{"formula": "NaPb3O6", "sg": "R3", "xc": "Meep, on r2SCAN", "wire-grid extinction ratio at 248 nm [dB]": 15.1, "wire-grid transmittance at 248 nm [%]": 52}
{"formula": "pyrite-type ZnSe2", "xc": "r2SCAN+rVV10", "density [g/cm³]": 6.01, "energy above competing phases [meV/atom]": 107, "cohesive energy [eV/atom]": 2.81}
{"formula": "ZrNi5B2", "sg": "#38", "xc": "r2SCAN", "magnetic moment [μB/atom]": 0.0}
{"formula": "Eu2Ni2SiC", "sg": "#71", "xc": "time-dependent r2SCAN", "main peak of electron energy loss by TDDFT [eV]": 15.0}
{"formula": "MgZrBi", "sg": "#129", "xc": "Meep, on r2SCAN+rVV10", "contrast of the mask's dense lines [%]": 91.7, "mask's difference in best focus between two pitches [nm]": 14.1}
{"formula": "SrHfN2", "sg": "P4/nmm", "xc": "DD-r2SCANH with spin-orbit coupling", "computed band gap [eV]": 3.0}
{"formula": "Rh2In3", "sg": "#164", "xc": "r2SCAN", "root-mean-square Fermi velocity [10⁵ m/s]": 5.97, "plasma frequency along a [eV]": 5.82, "plasma frequency along b [eV]": 5.82, "plasma frequency along c [eV]": 5.12}
{"formula": "Ti3Zn2Ga(131) surface", "sg": "#65", "xc": "PBEsol", "surface energy [J/m2]": 1.9}
{"formula": "GaAl4Sb5", "sg": "#44", "xc": "HSEsol", "magnetic moment [μB/atom]": 0.0}
{"formula": "Nb5Sn", "sg": "Cmmm", "case": "(151) surface", "xc": "r2SCAN", "surface energy [J/m2]": 2.1}
{"formula": "Cd2SiO5", "sg": "#44", "xc": "HSE06", "computed least direct gap [eV]": 3.04}
{"formula": "triclinic BiTaO4(1-10) surface", "xc": "r2SCAN", "surface energy [J/m2]": 0.8}
{"formula": "chalcopyrite CuAlTe2", "xc": "r2SCAN, for one domain at 0 K", "size of the longitudinal piezoelectric coefficient d along c [pC/N]": 0.0}
{"formula": "Sc5GeS4(310) surface", "sg": "#87", "xc": "r2SCAN", "surface energy [J/m2]": 0.7}
{"formula": "Hg4ZnS5", "sg": "#160", "case": "start: HSE06, carriers: holes", "xc": "G0W0 from HSE06, with spin-orbit coupling where it matters, averaged at 300 K, over all directions", "mean hole mass by G0W0 [mₑ]": 0.971}
{"formula": "NbNi3(001) surface", "sg": "#59", "case": "no spin", "xc": "r2SCAN", "surface energy [J/m2]": 2.4}